r²SCAN predicts that wurtzite Al₀.₇₅Sc₀.₂₅N with 16.7% Ga on the cation sublattice ((0001) epitaxial film, -3% biaxial strain, alloy modeled by one Al₂₈Sc₁₂Ga₈N₄₈ SQS) (remark: the same calculation in r2SCAN+rVV10 missed its lab check) has an ion-clamped dielectric constant perpendicular to c of 4.92 and a high-frequency dielectric constant parallel to the c axis of 5.14. r²SCAN predicts that gallium mononitride (No. 186) (wurtzite phase, sheared on the (0001) plane in the [11̄00] direction under 4 GPa constant confining pressure, remaining stresses relaxed, stress and strain measured from the hydrostatically compressed state) has a shear force per unit deformed area at 1.4% shear strain of 1.34 GPa, a shear force per unit deformed area at 3.5% shear strain of 3.36 GPa, a shear force per unit deformed area at 7% shear strain of 6.65 GPa, a shear force per unit deformed area at 10.5% shear strain of 9.75 GPa, a shear force per unit deformed area at 14% shear strain of 12.6 GPa and a shear force per unit deformed area at 17.5% shear strain of 15.0 GPa. BEEF-vdW on rescaled rev-vdW-DF2 geometries predicts that Al/Co-terminated CoAl(110) with one Al atom 2.1 Å below the surface replaced by Ru (remark: the same calculation in rev-vdW-DF2 missed its lab check on pure metals; magnetic, but relaxed without spin; reference state: magnetic, but relaxed without spin) has a segregation energy ΔE_seg referenced to a like site 4.1 Å beneath the surface (negative values favour this site) of -0.40 eV. HSE06 on r2SCAN+rVV10 geometries gives HfO₂:Ca (Pca2₁, 6.25% cation-site substitution, 3.12% of O sites vacant for charge balance) (all stresses relaxed to zero, one SQS model Hf₃₀Ca₂O₆₂, homogeneous (not domain-wall) switching with polar and spacer layers swapped) a calculated E_gap (at the transition state) of 5.4 eV. PBEsol predicts that monoclinic HfO₂ (P21/c) in which strontium takes 6.25% of the metal sites by successively filling neighboring metal planes normal to the polar phase's c axis and is compensated by vacancies at 3.12% of the oxygen positions (no applied stress or strain, modeled with a Hf₃₀Sr₂O₆₂ cell) (remark: not checked against measurements) has a mean electronic dielectric constant of 4.83. r2SCAN+rVV10 predicts that Hf₀.₇₅Zr₀.₂₅O₂:Al (Pca2₁, 12.5% cation-site substitution, 3.12% of O sites vacant for charge balance) (σ = 0, Hf₂₁Zr₇Al₄O₆₂ SQS (one configuration), monodomain, direction 1 = longest axis, direction 3 = +P defined from the fluorite structure) (remark: not checked against measurements) has an elastic modulus C44 of 81 GPa, an elastic modulus C55 of 47 GPa and an elastic modulus C66 of 95 GPa. LC-ωPBE-D3(BJ)/SMD//B3LYP-D4 predicts that the oxidation of the Ge–Si bond in the SiGe cluster model GeH₂(SiH₃)-SiH₃ by HO₂⁻ in water (microsolvated by 3 additional H2O, c(etchant) = 1 mol/L, oxidation in multiple steps) (remark: this method missed its lab check; ωB97M-V's barriers for Ge and SiGe are far above those from measured etch rates) has an activation free energy at 25 °C (largest rise from the reactants or any earlier minimum) of 68.6 kJ mol⁻¹ and a log10 of the pseudo-first-order Eyring rate constant per bond in s⁻¹ at 25 °C and 1 mol/L etchant of 0.8. ωB97M-V//ωB97X-D3(BJ) predicts that the metathesis reaction MoOCl₃ + SiH₂I₂ → MoOCl₂I + SiH₂ClI in the gas phase (remark: not checked against measurements) has a H(TS) − H(separated reactants) at 298 K on the doublet (S = 1/2) surface of 23.7 kJ mol⁻¹. harmonic transition-state theory on optB88-vdW//rev-vdW-DF2 predicts that the reaction CH2CCC* + O* → CHCCC* + OH* on Ru(0001) (remark: the same calculation in rev-vdW-DF2 missed its lab check on barriers) has a log10 of the forward rate constant in s⁻¹ at 200 °C, per site at unit coverages of -4.4, a log10 of the forward rate constant in s⁻¹ at 300 °C, per site at unit coverages of -1.2, a log10 of the forward rate constant in s⁻¹ at 400 °C, per site at unit coverages of 1.0 and a log10 of the reverse rate constant in s⁻¹ at 300 °C, per site at unit coverages of 3.7. r²SCAN gives an O atom (bonded to 2 Ga and 1 Zn; 2.55 Å from the defect) at an O vacancy holding one H (charge +1; as H on metal; the missing O was bonded to 2 In, 1 Ga and 1 Zn; nearest metals In at 2.1 Å, In at 2.2 Å, Ga at 2.2 Å, Zn at 2.6 Å and Zn at 3.6 Å) in amorphous In-Ga-Zn oxide (In:Ga:Zn = 1:3:2) (remark: such values missed their lab check; a learned potential made the glass) a ¹⁷O C_Q of -4.59 MHz and an asymmetry ηQ of the quadrupole coupling tensor of 0.89. HSE06 predicts that germanium-site iodine (IGe) in zinc-blende GeSi (No. 216) (remark: a charge may not be stable) has a minimum stable charge state of -1 e. PBEsol ΔSCF on r2SCAN+rVV10 geometries predicts that a surface Ti atom (bonded to 5 N, and to N of the adsorbate; 0.1 Å below the adsorbate-free surface's top heavy atom) beside intact adsorbed Zr(NMe2)4 on clean TiN(100) (θ = 0.86 nm⁻²) (remark: its lab check passed, but had no case like this; its calibration, in a metal, may not carry over) has a Ti 2p3/2 core-level binding energy relative to EF (calibrated against one experimental peak) of 454.66 eV.